Calculated properties

LuMo5ReSe2S6 (space group P1) was studied in r²SCAN, where its formation energy equals -0.98 eV/atom.

Within r2SCANh, ZnGa2SiAs4 (space group I-42m) is found to have a formation energy of -0.39 eV/atom.